DFT results

Cs2TlPO4 (Imm2, #44) by DD-r2SCANH -> calculated bandgap energy 6.57 eV
LaZn4 (I4/mmm, #139), in the LaAu4 lattice by HSE12 -> calculated bandgap energy 0.00 eV
antiperovskite Sc3CSn by r2SCAN -> calculated bandgap energy 0.00 eV
SnGeTiO6 (P312, #149) by evGW0@r2SCAN -> calculated bandgap energy 4.64 eV